crystal & case & functional & remark & thermodynamic threshold energy at 0 K [eV] \\
\hline
the gas-phase ion-pair formation e⁻ + Ru(cod)(CO) → Ru(CO)⁻ + cod⁺ + e⁻ & cod: 1,5-cyclooctadiene & ωB97M-V//ωB97X-D3(BJ) & not checked against measurements & 10.11 \\
loss of Br⁻ from RhBr(CO)$_3$ on gas-phase electron attachment to leave neutral Rh(CO)$_3$ & - & r2SCAN-D4//ωB97X-D3(BJ) & not checked against measurements & -0.11 \\